Simulation summary

We ran r2SCAN on r2SCAN+rVV10 geometries on a Si atom (bonded to 2 H, and to 2 Si of the surface) of intact adsorbed SiH2 on bare Si(100), with buckled dimers (p(2×2)) (coverage 0.85 per nm²) and found that its Bader atomic charge q(Si) in the electronic ground state is 1.34 e, its q_Bader(Si) with the core hole (hole charge included) is 0.07 e and its ΔN_Bader of the adsorbate (core-hole state minus ground state, overestimates charge transfer) is 1.50.